TaNb7N5 (Amm2), neutral Nb vacancy (site 2 of 4), 26-atom cell
functional: r²SCAN+SOC
density of states N(E) averaged over approximately EF ± 0.4 eV: 0.456 states/eV per atom

MnSn2 (I4/mcm), Be substituting for Sn, 1 in 16
functional: r²SCAN+rVV10
density of states N(E) averaged over approximately EF ± 0.4 eV: 0.574 states/eV per atom
spin polarization near EF: -27.46 %
total magnetization of the cell: 24.25 μ_B
largest local magnetic moment (spin contribution): 3.406 μ_B

Sc₈AlIn₃Se₄ (scandium aluminum indium selenide) (#166)
functional: r²SCAN
mean atomic volume: 22.2 Å^3/atom

NiVO₄ (nickel vanadium oxide) (#12)
functional: GGA-PBEsol
shortest interatomic distance: 1.642 angstrom

Mg-In-Sn compound Mg₅In₂Sn₂, (001)-oriented film, about 12 Å thick (on the ordered crystal's own axes), with Al for the outermost In
functional: GGA-PBEsol
work function φ: 3.79 eV

In2GaBP4 (Pm)
functional: DFT-LDA
theoretical largest gap near EF: 0.261 eV
theoretical gap between the highest occupied and lowest unoccupied levels: 0.261 eV

Ti-Ni compound Ti₄Ni₃ (#148), manganese atom occupying a titanium lattice site (site 1 of 3), 1 in 16
functional: HSE
density of states N(E) averaged over approximately EF ± 0.4 eV: 0.650 states/eV per atom

MgTl₂SiTeSe₃ (#8)
functional: HSEsol
hole effective mass (harmonic mean over directions): 0.533 m₀

Sr₂Ag₂Ge (strontium silver germanide) (#15), (010)-oriented surface, 11.9 Å film
functional: HSE
density of states N(E) averaged over approximately EF ± 0.2 eV: 0.348 states/eV per atom

Sr₂Ru₃O₈ (strontium ruthenium oxide) (#12), neutral ruthenium monovacancy (site 2 of 2), 26-atom cell
functional: r²SCAN
remark: doubtful
density of states N(E) averaged over approximately EF ± 0.4 eV: 0.222 states/eV per atom
spin polarization near EF: -31.23 %
total magnetization of the cell: 7.987 μ_B
largest local magnetic moment (spin contribution): 1.477 μ_B

Cs₂CaClI₃ (#71), (010)-oriented surface, 12.1 Å film
functional: SevenNet-l3i5 (machine-learned potential)
specific surface energy: 0.07 J/m2

Ti3V2C5 (C2/m), (010) surface, 6.3 Å film
functional: HSE
theoretical E_gap: 0.00 eV

Sn₃Se₄ (tin selenide) (#12), (110)-oriented surface, 11.5 Å film
functional: MS-B86bl
ionisation energy: 4.73 eV

LaCr2Si2C (P4/mmm)
functional: r²SCAN
net spin moment: 0.39 μB per atom

BeCd₄SSe₄ (#160), (112̄0)-oriented surface, 8.2 Å film
functional: PET-OMAD-S+D3(BJ) (machine-learned potential)
specific surface energy: 0.50 J/m2

reidite (ZrSiO4) (I41/a), C substituting for O, 1 in 16
functional: AM05
total magnetization of the cell: 2 μ_B
largest local magnetic moment (spin contribution): 1.083 μ_B

Ru-Pt-Cu-Al compound Ru₂PtCuAl₂ (#65), (010)-oriented surface, 12.6 Å film
functional: HISS+SOC
remark: doubtful: it includes the strain energy of another functional's geometry
specific surface energy: 2.80 J/m2

HfCo₄As₂ (hafnium cobalt arsenide) (#136), (100)-oriented surface, 7.0 Å film
functional: HISS
remark: doubtful: it includes the strain energy of another functional's geometry
specific surface energy: 1.29 J/m2

Zr₆N (zirconium nitride) (#12), arsenic atom occupying a nitrogen lattice site, 1 in 4
functional: r²SCAN+SOC
density of states N(E) averaged over approximately EF ± 0.4 eV: 0.861 states/eV per atom

BaCuCrAs₂ (barium copper chromium arsenide) (#119), neutral chromium antisite on the arsenic site, 25-atom cell, from the pure elements
functional: GGA-PBEsol
remark: doubtful
defect formation enthalpy ΔHf: 3.55 eV

CaAl₂Se₄ (calcium aluminum selenide), (100)-oriented film, about 7 Å thick (on the ordered crystal's own axes), with Te for the outermost Se
functional: GGA-PBEsol
theoretical Eg^dir: 2.457 eV

Hf₂TaSe₆ (hafnium tantalum selenide) (#12), 2D sheet, 1 layer
functional: HSE06+D3(BJ)
density of states N(E) averaged over approximately EF ± 0.2 eV: 0.259 states/eV per atom

chalcopyrite copper gallium ditelluride (#122), manganese atom occupying a gallium lattice site, 1 in 10
functional: PET-OMat-S+D3(BJ) (machine-learned potential)
substitution energy: 0.49 eV

HfNiGe (hafnium nickel germanide) (#216), (110)-oriented surface, 6.1 Å film
functional: SevenNet-l3i5 (machine-learned potential)
specific surface energy: 1.57 J/m2